clean InP(110) slab, reaction Al(CH3)3(g) → Al(CH3)2* + CH3* (dissociative adsorption; Al(CH3)2 goes to the P atom and CH3 to the In atom) at two bonded surface atoms (bare In and bare P), computational cell spanning 1.47 nm^2 by r2SCAN+rVV10 → Al-P distance at the transition state (a bond that the reaction forms) 2.34 Å, C-In distance at the transition state (a bond that the reaction forms) 2.22 Å, Al-C distance at the transition state (a bond that the reaction breaks) 2.77 Å